* reaction 31 Ni(acac)2(g) + 12 SiHCl3(g) + 43 H2(g) → Ni31Si12(s) + 62 CH2CCHCCH(g) + 36 HCl(g) + 124 H2O(g), acac: acetylacetonate: optB88-vdW//rev-vdW-DF2 (remark: this method missed its lab check, putting depositions too far uphill) E_elec(products) − E_elec(reactants) 247.82 eV, reaction Gibbs energy at 200 °C with all gaseous species at partial pressures of 1 bar 122.34 eV, reaction Gibbs energy at 300 °C with all gaseous species at partial pressures of 1 bar 97.83 eV, reaction Gibbs energy at 400 °C with all gaseous species at partial pressures of 1 bar 73.55 eV
* the reaction Ir(C2H4)2Cp(g) + 11/8 O2(g) → Ir(s) + 3/4 CpH(g) + 2 C2H4(g) + 5/4 CO2(g) + 1/4 H2O(g): RPBE//rev-vdW-DF2 (remark: this method missed its lab check, putting depositions too far uphill) E_elec(products) − E_elec(reactants) -5.93 eV, reaction Gibbs energy at 200 °C with all gaseous species at partial pressures of 1 bar -7.39 eV, reaction Gibbs energy at 300 °C with all gaseous species at partial pressures of 1 bar -7.67 eV, reaction Gibbs energy at 400 °C with all gaseous species at partial pressures of 1 bar -7.96 eV